Calculated properties

DFT (r2SCAN) run on Ag2AlBSe4 (I-4), (102) surface, ending in 2 Se over Ag2AlBSe and, on the other side, ending in Se over Ag2AlBSe finished: surface energy averaged over both terminations = 0.36 J/m2, filled surface-state level above Ev = 0.35 eV, unoccupied surface-state position below the conduction band edge = 0.16 eV, mean tensile surface stress averaged over in-plane directions = 0.3 N/m
DFT (r2SCAN) run on CaMgSr2(001) slab (P4mm, No. 99), terminated by Sr over Ca and, on the other side, terminated by Sr over Mg finished: surface energy averaged over both terminations = 0.38 J/m2, mean tensile surface stress averaged over in-plane directions = 0.3 N/m
DFT (r2SCAN) run on BLuRh3(111) slab (Pm-3m, No. 221), terminated by B over LuRh3 and, on the other side, terminated by LuRh3 over B finished: surface energy averaged over both terminations = 2.30 J/m2, mean tensile surface stress averaged over in-plane directions = 1.7 N/m
DFT (r2SCAN) run on Sc3Ge7 (Cmmm), (010) surface, ending in Sc over Ge and, on the other side, ending in 2 Ge over ScGe finished: surface energy averaged over both terminations = 0.85 J/m2, mean tensile surface stress averaged over in-plane directions = 0.3 N/m
DFT (r2SCAN) run on Al2Fe3Si4(001) slab (Cmcm, No. 63), terminated by half a layer of Si over Si and, on the other side, terminated by half a layer of Si over Al finished: surface energy averaged over both terminations = 2.31 J/m2, mean tensile surface stress averaged over in-plane directions = 2.8 N/m
DFT (r2SCAN) run on Ca3Ga4Ge2(100) slab (C2/m, No. 12), terminated by Ca over Ga and, on the other side, terminated by Ge over Ga finished: surface energy averaged over both terminations = 0.95 J/m2, mean tensile surface stress averaged over in-plane directions = 0.1 N/m
DFT (r2SCAN) run on AlLa4Si3(001) slab (Pmm2, No. 25), terminated by La over Si and Al and, on the other side, terminated by La over Si, Si, La and La finished: surface energy averaged over both terminations = 0.67 J/m2, mean tensile surface stress averaged over in-plane directions = 1.3 N/m
DFT (r2SCAN) run on B2LaRh3(10-10) slab (P6/mmm, No. 191), terminated by B over 2 Rh and, on the other side, terminated by LaRh over B finished: surface energy averaged over both terminations = 1.99 J/m2, mean tensile surface stress averaged over in-plane directions = 1.7 N/m